r2SCAN predicts that Va$_{Cr}^{0}$ in tetragonal zirconium chromium boride (ZrCrB) in P4/nmm, #129 (24-atom cell) has an average outward breathing displacement of the defect's nearest neighbours of 0.003 Å and a maximum host-atom displacement of 0.109 Å.
r2SCAN predicts that Va$_{Zr}^{0}$ in tetragonal scandium zirconium nitride (Sc$_4$ZrN$_4$) in I4/m, #87 (36-atom cell) has an average outward breathing displacement of the defect's nearest neighbours of 0.193 Å and a maximum host-atom displacement of 0.196 Å.
r2SCAN predicts that Va$_{W}^{0}$ (site 2 of 3) in tetragonal intermetallic TaW$_5$Mo$_4$ in P4/mmm, #123 (40-atom cell) has an average outward breathing displacement of the defect's nearest neighbours of -0.040 Å and a maximum host-atom displacement of 0.058 Å.
r2SCAN predicts that a neutral Pd vacancy (next to 2 As) in PtPd8As2 in P-1 (33-atom cell) (remark: doubtful: the result may have an error that comes from the set-up or the analysis) has an average outward breathing displacement of the defect's nearest neighbours of -0.080 Å.
r2SCAN gives Va$_{Ni}^{0}$ (site 3 of 5) in orthorhombic intermetallic Mn$_2$FePdNi$_8$ in Amm2, #38 (24-atom cell) an average outward breathing displacement of the defect's nearest neighbours of -0.016 Å and a maximum host-atom displacement of 0.095 Å.
PBEsol gives a neutral Pb antisite on the Te site (site 4 of 4) in Pb6SSeTe4 in P1 (36-atom cell) an average outward breathing displacement of the defect's nearest neighbours of -0.017 Å and a maximum host-atom displacement of 0.064 Å.
r2SCAN gives W$_{Nb}^{0}$ (site 3 of 3) in trigonal tantalum niobium tungsten carbide (TaNb$_3$W$_2$C$_3$) in P3m1, #156 (36-atom cell) an average outward breathing displacement of the defect's nearest neighbours of -0.021 Å and a maximum host-atom displacement of 0.027 Å.
r2SCAN gives Va$_{P}^{0}$ (site 4 of 6) in rhombohedral Ga$_7$P$_6$Sb in R3m, #160 (42-atom cell) an average outward breathing displacement of the defect's nearest neighbours of -0.211 Å and a maximum host-atom displacement of 0.426 Å.
HSE06 gives a neutral Se vacancy (next to 4 Zn) in Cd3Zn5S5Se3 in P1 (32-atom cell) an average outward breathing displacement of the defect's nearest neighbours of -0.121 Å and a maximum host-atom displacement of 0.799 Å.
r2SCAN predicts that a neutral Ge vacancy (next to 5 Ge, 2 Nb and 3 Ti) in Ti3NbGe5Si3 in P2 (36-atom cell) has an average outward breathing displacement of the defect's nearest neighbours of -0.060 Å and a maximum host-atom displacement of 0.200 Å.
r2SCAN predicts that a neutral Co vacancy (next to 9 Co and 5 Fe) in FeCo3 in P4/nmm (32-atom cell) (remark: doubtful: the result may have an error that comes from the set-up or the analysis) has an average outward breathing displacement of the defect's nearest neighbours of -0.027 Å.
r²SCAN+D3(BJ) gives Va$_{S}^{0}$ (site 4 of 4) in hexagonal tantalum niobium molybdenum sulfide (TaNb$_2$MoS$_8$) in P-6m2, #187 (48-atom cell) an average outward breathing displacement of the defect's nearest neighbours of 0.180 Å and a maximum host-atom displacement of 0.438 Å.
r2SCAN gives Ca$_{Sr}^{0}$ (site 3 of 5) in tetragonal intermetallic Sr$_{14}$CaMg in P4/mmm, #123 (32-atom cell) an average outward breathing displacement of the defect's nearest neighbours of -0.042 Å and a maximum host-atom displacement of 0.056 Å.
r2SCAN predicts that a neutral La-on-Sr antisite in SrLaTi2O6 in Pmn21 (40-atom cell) has an average outward breathing displacement of the defect's nearest neighbours of -0.034 Å and a maximum host-atom displacement of 0.078 Å.
r²SCAN+D3(BJ) predicts that Va$_{W}^{0}$ in monoclinic NbWS$_3$Se in Pm, #6 (36-atom cell) has an average outward breathing displacement of the defect's nearest neighbours of 0.033 Å and a maximum host-atom displacement of 0.189 Å.
r2SCAN gives Va$_{O}^{0}$ (site 3 of 4) in orthorhombic cadmium metatitanate in Pmc2$_1$, #26 (40-atom cell) an average outward breathing displacement of the defect's nearest neighbours of -0.181 Å and a maximum host-atom displacement of 0.736 Å.
r²SCAN+rVV10 predicts that Va$_{Cl}^{0}$ (site 1 of 3) in orthorhombic TlMo$_2$O$_2$Cl$_7$ in Pmmn, #59 (24-atom cell) has an average outward breathing displacement of the defect's nearest neighbours of 0.152 Å and a maximum host-atom displacement of 0.468 Å.
r2SCAN predicts that P$_{N}^{0}$ in orthorhombic In$_4$NP$_3$ in Pmm2, #25 (32-atom cell) has an average outward breathing displacement of the defect's nearest neighbours of 0.294 Å and a maximum host-atom displacement of 0.321 Å.
r2SCAN predicts that a neutral O vacancy (site 1 of 2) in WPO4F in C2/c (28-atom cell) has an average outward breathing displacement of the defect's nearest neighbours of -0.622 Å and a maximum host-atom displacement of 0.844 Å.
r2SCAN predicts that Va$_{Hf}^{0}$ (12-fold site) in rhombohedral Hf$_4$Co$_7$Ge$_3$Si$_3$ in R3m, #160 (34-atom cell) has an average outward breathing displacement of the defect's nearest neighbours of -0.070 Å and a maximum host-atom displacement of 0.188 Å.
r2SCAN predicts that Va$_{Pd}^{0}$ (5-fold site) in tetragonal lanthanum palladium gold arsenide (La$_2$Pd$_3$AuAs$_4$) in P-4m2, #115 (30-atom cell) has an average outward breathing displacement of the defect's nearest neighbours of -0.125 Å and a maximum host-atom displacement of 0.231 Å.
PBEsol gives Mn$_{Ge}^{0}$ in tetragonal manganese germanide (Mn$_3$Ge) in I4/mmm, #139 (32-atom cell) an average outward breathing displacement of the defect's nearest neighbours of -0.053 Å and a maximum host-atom displacement of 0.080 Å.
r2SCAN predicts that La$_{Na}^{0}$ (site 2 of 2) in monoclinic sodium lanthanum bismuth telluride (Na$_2$LaBiTe$_4$) in P2/m, #10 (32-atom cell) has an average outward breathing displacement of the defect's nearest neighbours of -0.019 Å and a maximum host-atom displacement of 0.119 Å.
r2SCAN gives Mo$_{Ni}^{0}$ in tetragonal intermetallic MoFeRhNi in I-4m2, #119 (36-atom cell) an average outward breathing displacement of the defect's nearest neighbours of 0.039 Å and a maximum host-atom displacement of 0.077 Å.
HSE06 predicts that Va$_{Cd}^{0}$ (site 1 of 3) in tetragonal Cd$_6$SSe$_2$Te$_3$ in P-4m2, #115 (24-atom cell) (remark: doubtful: the cell, or its vacuum, may be too small for this result) has an average outward breathing displacement of the defect's nearest neighbours of -0.400 Å and a maximum host-atom displacement of 1.227 Å.
r2SCAN predicts that a neutral W vacancy (6-fold site) in Nb2WAlC2 in P3m1 (48-atom cell) has an average outward breathing displacement of the defect's nearest neighbours of 0.014 Å and a maximum host-atom displacement of 0.068 Å.
r2SCAN gives a neutral Al vacancy (next to 1 P and 3 Sb) in In3Al2P4Sb in Cm (30-atom cell) an average outward breathing displacement of the defect's nearest neighbours of -0.320 Å and a maximum host-atom displacement of 0.363 Å.
r2SCAN gives Va$_{Nb}^{0}$ (4-fold site) in orthorhombic Nb$_5$Si$_2$P in Fmmm, #69 (32-atom cell) an average outward breathing displacement of the defect's nearest neighbours of -0.189 Å and a maximum host-atom displacement of 0.192 Å.
PBEsol gives a neutral Co vacancy (site 3 of 3) in Hf2ZrCo9 in C2/m (36-atom cell) an average outward breathing displacement of the defect's nearest neighbours of -0.078 Å and a maximum host-atom displacement of 0.175 Å.
r2SCAN predicts that Va$_{Sr}^{0}$ in orthorhombic strontium palladium silicide (SrPd$_4$Si) in Pmma, #51 (24-atom cell) has an average outward breathing displacement of the defect's nearest neighbours of -0.008 Å and a maximum host-atom displacement of 0.148 Å.
PBEsol gives Va$_{Pt}^{0}$ (next to 4 Al, 4 Mn and 4 Ti) in tetragonal Ti$_2$MnPt$_2$PdAl$_2$ in P-4m2, #115 (32-atom cell) an average outward breathing displacement of the defect's nearest neighbours of -0.091 Å and a maximum host-atom displacement of 0.324 Å.
r2SCAN gives a neutral Ca vacancy in CaPt2Ga2 in P4/nmm (30-atom cell) an average outward breathing displacement of the defect's nearest neighbours of -0.015 Å and a maximum host-atom displacement of 0.090 Å.